{"formula": "amorphous GaZnO_x (Ga/Zn = 1/5)", "case": "Zn atom (neighbours O at 1.89, 1.98, 1.99 and 2.04 Å; nearest metal Zn at 2.90 Å; 3.47 Å from the defect) at interstitial H (charge 0; as H on metal; nearest metals Zn at 1.7 Å, Zn at 1.8 Å, Zn at 3.1 Å, Zn at 3.3 Å and Ga at 3.3 Å)", "xc": "HSE06 on r2SCAN geometries", "remark": "a learned potential made the glass; the structure isn't a minimum in HSE06; the isotropic part lacks core polarization; this form is never the stable one in HSE06", "isotropic ⁶⁷Zn hyperfine coupling [MHz]": -10.1, "principal ⁶⁷Zn hyperfine value (smallest in size) [MHz]": -8.1, "principal ⁶⁷Zn hyperfine value (middle in size) [MHz]": -10.7, "principal ⁶⁷Zn hyperfine value (largest in size) [MHz]": -11.5}
{"formula": "non-crystalline In–Ga–Zn oxide with [In]:[Ga]:[Zn] = 1:1:4", "case": "Zn atom (neighbours O at 1.95, 1.97 and 2.01 Å; nearest metal Zn at 3.08 Å; 1.95 Å from the defect) with the most spin in its sphere at an O vacancy (charge +1; the missing O was bonded to 3 Zn; nearest metals Zn at 1.9 Å, Zn at 1.9 Å, Zn at 2.5 Å, Zn at 3.0 Å and Zn at 3.0 Å)", "xc": "DFT (r2SCAN)", "remark": "not checked against measurements; a learned potential made the glass; it may ionize in a larger cell; the isotropic part lacks core polarization; this form is never the stable one in HSE06", "isotropic ⁶⁷Zn hyperfine coupling [MHz]": 276, "principal ⁶⁷Zn hyperfine value (smallest in size) [MHz]": 268, "principal ⁶⁷Zn hyperfine value (middle in size) [MHz]": 269, "principal ⁶⁷Zn hyperfine value (largest in size) [MHz]": 291}
{"formula": "InGaZnO4 in the amorphous phase", "case": "Zn atom (neighbours O at 1.95, 1.98 and 2.02 Å; nearest metal Ga at 2.79 Å; 3.61 Å from the defect) at an O vacancy (charge +1; the missing O was bonded to 2 Ga and 1 Zn; nearest metals Ga at 2.3 Å, Zn at 2.7 Å, Ga at 3.2 Å, Ga at 3.3 Å and Zn at 3.5 Å)", "xc": "DFT (r2SCAN)", "remark": "not checked against measurements; a learned potential made the glass; the isotropic part lacks core polarization; this form is never the stable one in HSE06", "isotropic ⁶⁷Zn hyperfine coupling [MHz]": 201, "principal ⁶⁷Zn hyperfine value (smallest in size) [MHz]": 190, "principal ⁶⁷Zn hyperfine value (middle in size) [MHz]": 195, "principal ⁶⁷Zn hyperfine value (largest in size) [MHz]": 219}
{"formula": "non-crystalline In–Ga–Zn oxide with [In]:[Ga]:[Zn] = 1:3:6", "case": "Zn atom (neighbours O at 1.90 and 1.92 Å; nearest metal Zn at 2.83 Å; 1.67 Å from the defect) with the most spin in its sphere at an O vacancy (charge +1; the missing O was bonded to 1 Ga and 3 Zn; nearest metals Zn at 1.7 Å, Zn at 1.7 Å, Zn at 2.5 Å, Ga at 2.8 Å and Zn at 3.1 Å)", "xc": "DFT (r2SCAN)", "remark": "not checked against measurements; a learned potential made the glass; the isotropic part lacks core polarization; this form is never the stable one in HSE06", "isotropic ⁶⁷Zn hyperfine coupling [MHz]": 448, "principal ⁶⁷Zn hyperfine value (smallest in size) [MHz]": 437, "principal ⁶⁷Zn hyperfine value (middle in size) [MHz]": 441, "principal ⁶⁷Zn hyperfine value (largest in size) [MHz]": 466}
{"formula": "amorphous In-Zn oxide (In:Zn = 1:5)", "case": "Zn atom (neighbours O at 1.93, 1.93, 2.03 and 2.04 Å; nearest metal Zn at 2.82 Å; 4.08 Å from the defect) at an O vacancy holding two H (charge +1; as two H on metals; the missing O was bonded to 4 Zn; nearest metals Zn at 1.8 Å, Zn at 1.9 Å, Zn at 2.3 Å, Zn at 2.4 Å and Zn at 3.1 Å)", "xc": "HSE06 on r2SCAN geometries", "remark": "a learned potential made the glass; the structure isn't a minimum in HSE06; the isotropic part lacks core polarization; this form is never the stable one in HSE06", "isotropic ⁶⁷Zn hyperfine coupling [MHz]": -10.3, "principal ⁶⁷Zn hyperfine value (smallest in size) [MHz]": -6.1, "principal ⁶⁷Zn hyperfine value (middle in size) [MHz]": -12.1, "principal ⁶⁷Zn hyperfine value (largest in size) [MHz]": -12.7}
{"formula": "amorphous GaZnO_x (Ga/Zn = 1/1)", "case": "Zn atom (neighbours O at 1.93, 1.94, 1.96 and 2.28 Å; nearest metal Zn at 2.84 Å; 2.06 Å from the defect) at an O vacancy (charge +1; the missing O was bonded to 1 Ga and 3 Zn; nearest metals Zn at 1.9 Å, Zn at 2.0 Å, Zn at 2.1 Å, Ga at 2.1 Å and Ga at 3.2 Å)", "xc": "DFT (r2SCAN)", "remark": "not checked against measurements; a learned potential made the glass; the isotropic part lacks core polarization; this form is never the stable one in HSE06", "isotropic ⁶⁷Zn hyperfine coupling [MHz]": 64.5, "principal ⁶⁷Zn hyperfine value (smallest in size) [MHz]": 60.2, "principal ⁶⁷Zn hyperfine value (middle in size) [MHz]": 61.6, "principal ⁶⁷Zn hyperfine value (largest in size) [MHz]": 71.9}
{"formula": "amorphous InZnO_x (In/Zn = 1/2)", "case": "Zn atom (neighbours O at 1.93, 1.97 and 1.99 Å; nearest metal Zn at 2.85 Å; 1.74 Å from the defect) with the most spin in its sphere at an O vacancy (charge +1; the missing O was bonded to 2 In and 1 Zn; nearest metals Zn at 1.7 Å, In at 2.1 Å, In at 2.1 Å, Zn at 2.9 Å and Zn at 3.2 Å)", "xc": "LAK on r2SCAN geometries", "remark": "not checked against measurements; a learned potential made the glass; the isotropic part lacks core polarization; this form is never the stable one in HSE06", "isotropic ⁶⁷Zn hyperfine coupling [MHz]": 159, "principal ⁶⁷Zn hyperfine value (smallest in size) [MHz]": 150, "principal ⁶⁷Zn hyperfine value (middle in size) [MHz]": 151, "principal ⁶⁷Zn hyperfine value (largest in size) [MHz]": 176}
{"formula": "non-crystalline In–Ga–Zn oxide with [In]:[Ga]:[Zn] = 5:1:6", "case": "Zn atom (neighbours O at 1.90, 1.93 and 1.96 Å; nearest metal Zn at 2.97 Å; 1.92 Å from the defect) with the most spin in its sphere at an O vacancy (charge +1; the missing O was bonded to 4 Zn; nearest metals Zn at 1.8 Å, Zn at 1.8 Å, Zn at 1.9 Å, Zn at 2.1 Å and Ga at 3.4 Å)", "xc": "HSE06 on r2SCAN geometries", "remark": "not checked against measurements; a learned potential made the glass; it may ionize in a larger cell; the isotropic part lacks core polarization; this form is never the stable one in HSE06", "isotropic ⁶⁷Zn hyperfine coupling [MHz]": 154, "principal ⁶⁷Zn hyperfine value (smallest in size) [MHz]": 144, "principal ⁶⁷Zn hyperfine value (middle in size) [MHz]": 148, "principal ⁶⁷Zn hyperfine value (largest in size) [MHz]": 170}
{"formula": "amorphous Ga-Zn oxide (Ga:Zn = 1:2)", "case": "Zn atom (neighbours O at 1.92, 2.00, 2.02 and 2.04 Å; nearest metal Zn at 2.74 Å; 2.19 Å from the defect) at an O vacancy (charge +1; the missing O was bonded to 1 Ga and 3 Zn; nearest metals Zn at 1.6 Å, Zn at 1.9 Å, Zn at 2.2 Å, Ga at 3.2 Å and Zn at 3.2 Å)", "xc": "LAK on r2SCAN geometries", "remark": "not checked against measurements; a learned potential made the glass; the isotropic part lacks core polarization; this form is never the stable one in HSE06", "isotropic ⁶⁷Zn hyperfine coupling [MHz]": 11.9, "principal ⁶⁷Zn hyperfine value (smallest in size) [MHz]": 7.6, "principal ⁶⁷Zn hyperfine value (middle in size) [MHz]": 10.0, "principal ⁶⁷Zn hyperfine value (largest in size) [MHz]": 18.1}
{"formula": "non-crystalline In–Ga–Zn oxide with [In]:[Ga]:[Zn] = 1:2:1", "case": "Zn atom (neighbours O at 1.96, 2.00 and 2.09 Å; H at 1.64 Å; nearest metal Zn at 2.81 Å; 1.64 Å from the defect) at an O vacancy holding one H (charge 0; as H on metal; the missing O was bonded to 1 In and 2 Zn; nearest metals Zn at 1.8 Å, Zn at 1.8 Å, In at 2.6 Å, Ga at 3.3 Å and Ga at 3.7 Å)", "xc": "DFT (r2SCAN)", "remark": "not checked against measurements; a learned potential made the glass; the isotropic part lacks core polarization; this form is never the stable one in HSE06", "isotropic ⁶⁷Zn hyperfine coupling [MHz]": 47.2, "principal ⁶⁷Zn hyperfine value (smallest in size) [MHz]": 45.2, "principal ⁶⁷Zn hyperfine value (middle in size) [MHz]": 45.7, "principal ⁶⁷Zn hyperfine value (largest in size) [MHz]": 50.7}
{"formula": "amorphous Ga-Zn oxide (Ga:Zn = 5:1)", "case": "Zn atom (neighbours O at 1.88, 1.89 and 2.03 Å; nearest metal Ga at 3.02 Å; 3.93 Å from the defect) at an O vacancy (charge +1; the missing O was bonded to 3 Ga; nearest metals Ga at 1.6 Å, Ga at 1.7 Å, Ga at 2.6 Å, Ga at 3.3 Å and Ga at 3.4 Å)", "xc": "DFT (r2SCAN)", "remark": "not checked against measurements; a learned potential made the glass; the structure isn't a minimum in HSE06; the isotropic part lacks core polarization; this form is never the stable one in HSE06", "isotropic ⁶⁷Zn hyperfine coupling [MHz]": -6.3, "principal ⁶⁷Zn hyperfine value (smallest in size) [MHz]": -5.4, "principal ⁶⁷Zn hyperfine value (middle in size) [MHz]": -5.9, "principal ⁶⁷Zn hyperfine value (largest in size) [MHz]": -7.5}
{"formula": "non-crystalline In–Ga–Zn oxide with [In]:[Ga]:[Zn] = 1:3:2", "case": "Zn atom (neighbours O at 1.90, 1.95 and 2.09 Å; nearest metal Zn at 2.82 Å; 1.38 Å from the defect) at an O vacancy holding one H (charge 0; as H on metal; the missing O was bonded to 1 Ga and 3 Zn; nearest metals Zn at 1.4 Å, Ga at 1.8 Å, Ga at 3.2 Å, Zn at 3.4 Å and Ga at 3.6 Å)", "xc": "HSE06 on r2SCAN geometries", "remark": "not checked against measurements; a learned potential made the glass; the isotropic part lacks core polarization; this form is never the stable one in HSE06", "isotropic ⁶⁷Zn hyperfine coupling [MHz]": 149, "principal ⁶⁷Zn hyperfine value (smallest in size) [MHz]": 141, "principal ⁶⁷Zn hyperfine value (middle in size) [MHz]": 143, "principal ⁶⁷Zn hyperfine value (largest in size) [MHz]": 163}
{"formula": "non-crystalline In–Ga–Zn oxide with [In]:[Ga]:[Zn] = 2:1:1", "case": "Zn atom (neighbours O at 1.92, 1.93 and 2.19 Å; H at 1.63 and 1.68 Å; nearest metal Zn at 2.80 Å; 1.63 Å from the defect) at an O vacancy holding two H (charge +1; as two H on metals; the missing O was bonded to 1 In, 1 Ga and 1 Zn; nearest metals Zn at 1.7 Å, Ga at 2.0 Å, In at 2.3 Å, Ga at 2.8 Å and Zn at 3.6 Å)", "xc": "DFT (r2SCAN)", "remark": "a learned potential made the glass; the structure isn't a minimum in HSE06; the isotropic part lacks core polarization; this form is never the stable one in HSE06", "isotropic ⁶⁷Zn hyperfine coupling [MHz]": -38.5, "principal ⁶⁷Zn hyperfine value (smallest in size) [MHz]": -22.1, "principal ⁶⁷Zn hyperfine value (middle in size) [MHz]": -36.0, "principal ⁶⁷Zn hyperfine value (largest in size) [MHz]": -57.5}
{"formula": "non-crystalline In–Ga–Zn oxide with [In]:[Ga]:[Zn] = 1:1:2", "case": "Zn atom (neighbours O at 1.95, 1.98 and 2.11 Å; nearest metal Zn at 2.73 Å; 2.84 Å from the defect) with the most spin in its sphere at an O vacancy holding one H (charge 0; as H on metal; the missing O was bonded to 1 Ga and 2 Zn; nearest metals Ga at 1.8 Å, Zn at 2.1 Å, Zn at 2.7 Å, Zn at 2.8 Å and Zn at 3.7 Å)", "xc": "LAK on r2SCAN geometries", "remark": "not checked against measurements; a learned potential made the glass; it may ionize in a larger cell; the isotropic part lacks core polarization; this form is never the stable one in HSE06", "isotropic ⁶⁷Zn hyperfine coupling [MHz]": 448, "principal ⁶⁷Zn hyperfine value (smallest in size) [MHz]": 438, "principal ⁶⁷Zn hyperfine value (middle in size) [MHz]": 439, "principal ⁶⁷Zn hyperfine value (largest in size) [MHz]": 468}
{"formula": "amorphous GaZnO_x (Ga/Zn = 2/1)", "case": "Zn atom (neighbours O at 1.87, 1.97, 2.01, 2.24 and 2.34 Å; nearest metal Ga at 2.84 Å; 3.97 Å from the defect) at interstitial H (charge 0; as H on metal; nearest metals Zn at 1.8 Å, Zn at 1.9 Å, Zn at 2.8 Å, Zn at 3.1 Å and Ga at 3.3 Å)", "xc": "DFT (r2SCAN)", "remark": "a learned potential made the glass; the isotropic part lacks core polarization; this form is never the stable one in HSE06", "isotropic ⁶⁷Zn hyperfine coupling [MHz]": 21.7, "principal ⁶⁷Zn hyperfine value (smallest in size) [MHz]": 18.8, "principal ⁶⁷Zn hyperfine value (middle in size) [MHz]": 20.1, "principal ⁶⁷Zn hyperfine value (largest in size) [MHz]": 26.3}
{"formula": "non-crystalline In–Ga–Zn oxide with [In]:[Ga]:[Zn] = 2:1:3", "case": "Zn atom (neighbours O at 1.89, 1.96 and 2.16 Å; H at 1.69 Å; nearest metal Ga at 2.64 Å; 1.69 Å from the defect) at an O vacancy holding one H (charge 0; as H on metal; the missing O was bonded to 2 In, 1 Ga and 1 Zn; nearest metals Zn at 2.1 Å, In at 2.2 Å, In at 2.2 Å, Ga at 2.2 Å and Zn at 3.4 Å)", "xc": "HSE06 on r2SCAN geometries", "remark": "not checked against measurements; a learned potential made the glass; the isotropic part lacks core polarization; this form is never the stable one in HSE06", "isotropic ⁶⁷Zn hyperfine coupling [MHz]": 41.0, "principal ⁶⁷Zn hyperfine value (smallest in size) [MHz]": 37.4, "principal ⁶⁷Zn hyperfine value (middle in size) [MHz]": 38.4, "principal ⁶⁷Zn hyperfine value (largest in size) [MHz]": 47.3}